## hydroxyl-covered monoclinic HfO2(001) with 7.6 bridged OH groups per nm², band of the O-H stretch of OH bonded to two Hf (one mode per cell) at the reacting site before the step O-H* + SiMe3(NMe2) → O-SiMe3* + HNMe2, 1.1 nm² supercell
r2SCAN+rVV10 results
remark: such values missed their lab check in r2SCAN+rVV10
harmonic frequency: 3819 cm^-1
fundamental frequency in the Morse oscillator model: 3633 cm^-1
harmonic wavenumber after deuteration (H → D): 2779 cm^-1

## otherwise H-terminated Si(001)-2×1, band of the antisymmetric Si-H stretch of SiH3 bonded to Ge (2 modes per cell) at the reacting site after the step SiH3Cl(g) → SiH3* + Cl* (at the two atoms of one dimer (bare Ge and bare Ge)), 2.4 nm² supercell
r2SCAN+rVV10 results
remark: the product may have lower forms
intensity-weighted band center in the harmonic approximation: 2221 cm^-1
fundamental frequency in the Morse oscillator model: 2144 cm^-1
harmonic wavenumber after deuteration (H → D): 1605 cm^-1

## α-quartz silica in P3_221, No. 154, C_O–F_i complex, charge -1, C1 symmetry, local vibrational mode: the only one, shared by the defect's F and C, in a phonon gap
RPBE at r2SCAN's lattice results
remark: its lab check passed, but had no case like this
harmonic vibrational frequency: 954 cm^-1

## germanium, C_i defect, at the measured lattice, charge +1, C2v symmetry, local vibrational mode: the highest of 2, mainly a stretch of Ge-C
RPBE results
vibrational wavenumber in the harmonic approximation using a cell with 64 sites and a single k point: 721 cm^-1